| crystal | case | functional | remark | result |
|---|---|---|---|---|
| Ir(100) with adsorbed CCHCHCHCC | - | rev-vdW-DF2 | this method missed its lab check | formation energy relative to CH4(g) and H2(g) 5.50 eV |
| adsorbed CH3O on Me-amd-precovered (2.5 nm⁻²) Rh(111) | 1.57 nm² cell, Me-amd: N,N'-dimethylacetamidinate | optB88-vdW//rev-vdW-DF2 | the same calculation in rev-vdW-DF2 missed its lab check on clean surfaces | formation energy relative to CH4(g), H2O(g) and H2(g) 0.80 eV |